Computed values

## Hg3S2Te [P6_3mc]
r²SCAN results
density ρ: 7.524 g/cm³
average nearest-neighbor distance: 2.612 Å
lattice constant a: 4.346 Å
c: 21.42 Å
average Hg-site bond length (4 nearest neighbors): 2.672 Å

## Cu3Ag3Sn2In2 [Pm]
r²SCAN results
density ρ: 8.686 g/cm³
average nearest-neighbor distance: 2.676 Å
lattice constant a: 5.533 Å
lattice constant b: 4.199 Å
c: 8.240 Å
∠(a, c) of the conventional cell: 101.5 deg